DFT results

tetragonal AgBiF4 in I41/amd by hybrid DFT (HSE06) → computed energy gap 4.75 eV
tetragonal Ca2Po5Te in P4/mmm by DFT (r2SCAN) → net spin moment 0.00 μB per atom
cubic ScIrTe in F-43m by r2SCAN+rVV10 → ΔHf -1.01 eV atom⁻¹
AuI in P42/ncm by r2SCAN+rVV10 → Vzz(I) -57.09 10²¹ V/m², asymmetry parameter of the electric field gradient at the iodine site 0.74, highest ¹²⁷I nuclear quadrupole resonance (NQR) frequency 262.5 MHz
hexagonal RaSr3 in P63/mmc by DFT-PBEsol → mass density 3.67 g/cc, total DOS at the Fermi energy 1.29 per eV per atom
Si3O4NF in Cm, temperature: 300 by DFT (r2SCAN) → four-phonon contribution to the total scattering rate of heat-carrying phonons at 300 K (BTE, r2SCAN) 33 %, mean free path above which phonons carry half of the heat at 300 K (Boltzmann transport, r²SCAN) 12.7 nm
trigonal MoNiP8 in P-31c by DFT (r2SCAN) → net spin moment 0.00 μB per atom
orthorhombic Tl2Sn in Cmcm by DFT (r2SCAN) → ΔHf 0.09 eV atom⁻¹
tetragonal Na2BaSnS4 in I-42m by a learned potential, harmonic, on a structure that the potential relaxed and DFT didn't → lowest Γ-point optical phonon frequency from a machine-learned potential (negative if imaginary) 73 cm-1, highest zone-centre mode wavenumber from an ML force field neglecting LO/TO splitting 360 cm-1, lowest cell-doubling zone-boundary phonon frequency (MLIP, imaginary modes shown as negative) -30 cm-1, MLIP minimum phonon frequency ω_min (negative if imaginary, otherwise 0) -30 cm-1, phonon ω_max (MLIP) 390 cm-1
rhombohedral Li4HgP2 in R3m by PBEsol, Reuss's bound at 300 K → bulk modulus in the Reuss approximation at 300 K calculated with the PBEsol functional 45.2 GPa
huntite-type thulium aluminum borate by DFT (r2SCAN) → ε∞ 3.07, frequency of the lowest-lying optic mode at the zone centre 76 cm-1, top of the phonon spectrum at Γ with the LO–TO correction applied 1471 cm-1
cubic BaGe2S5 in Fd-3m by hybrid DFT (HSE06) → computed Eg (direct) 3.36 eV
tetragonal LiAgI2 in P-4m2 by r2SCAN+rVV10 → average volume per atom 33.2 Å³/atom
cubic ordered InI0.5Br0.5 in Fm-3m by r2SCAN+rVV10 → net spin moment 0.00 μB per atom
ZnAl in P63/mmc, wavelength: 633, thickness: 10 by DFT-PBEsol → average C_abs/V of a small sphere in water (λ = 400–700 nm) 2.8 μm² per μm³, average C_abs/V of a small sphere in water (λ = 700–1350 nm) 0.9 μm² per μm³, ⟨ε2^inter⟩ (λ = 800–2500 nm) 98.6
orthorhombic Zn2AsN3 in Cmc21 by a calculation of effective masses (r2SCAN on HSE06's structure, without spin-orbit coupling) → mean hole effective mass mh* 1.02 m_e, conduction-band density of states effective mass 0.21 m_e, smallest principal value of the conduction-band effective mass tensor 0.18 m_e, electron effective mass in the heaviest direction 0.24 m_e, splitting between the lowest and next conduction bands at the conduction band minimum 2.35 eV, m*_DOS,h 1.65 m_e
trigonal Ce2N2S in P-3m1 by DFT (r2SCAN) → mean sound velocity (Debye average) 3.49 km s⁻¹, longitudinal sound velocity along the fastest direction 5.83 km s⁻¹, slowest speed of sound in any crystal direction 2.90 km s⁻¹, longitudinal acoustic impedance of the polycrystalline aggregate 36.1 MRayl, amorphous limit of the lattice thermal conductivity at 300 K from the Cahill model 0.87 W/m·K
hexagonal LiCaP in P63/mmc by r2SCAN+rVV10 → mass density 2.26 g/cc, energy above the lowest-energy combination of other phases 26 meV atom⁻¹, cohesive energy (E_coh) 3.64 eV atom⁻¹
hexagonal Nb2SnB in P63/mmc by DFT (r2SCAN) → r2SCAN resistivity of a square wire of width 8 nm at 300 K 31.8 μΩ cm
LiNb2Pd2 in I4/mmm by r2SCAN, from the Fermi surface → mean plasma frequency 5.13 eV
orthorhombic KAlTiO4 in Pna21 by DFT (r2SCAN) → ΔHf -3.04 eV atom⁻¹
tetragonal K2TaNbN4 in I-4 by DFT (r2SCAN) → net spin moment 0.00 μB per atom
Ti2TlC MAX phase by PBEsol with the coupling to phonons → linear specific heat coefficient 3.06 mJ/(mol K²)
orthorhombic zinc telluride in Cmcm by r2SCAN+rVV10, from the optical spectrum → ωp,intra 3.86 eV